DFT results

## NaBaCdSb in P-43m, No. 215
WC results
remark: doubtful: it includes the strain energy of another functional's geometry
ΔH_f: -0.46 eV per atom

## HgMnTe2 in P3m1, No. 156
DFT-r2SCAN results
remark: not the ground state
ΔH_f: -0.37 eV per atom

## LaPtAu2 in C2/c, No. 15
MACE-MPA-0 (machine-learned potential) results
ΔH_f: -0.81 eV per atom

## NbCo3Si4 in R3
PET-OMat-S (machine-learned potential) results
ΔH_f: -0.35 eV per atom